{"compound": "ordered ZnSe₀.₅Te₀.₅", "space_group": "P3m1", "system": "[0001] axis strained uniaxially by +3%", "method": "Stillinger-Weber (force field)", "energy relative to the unstrained structure [meV atom⁻¹]": 6.661, "σ_uniaxial (tensile > 0) [GPa]": 2.785}
{"compound": "Cs₂AuF₄", "space_group": "I4/mmm", "system": "+1.2% equibiaxial strain in (001)", "method": "PET-MAD-S 1.6 (machine-learned potential)", "V/N [A^3/atom]": 22.3}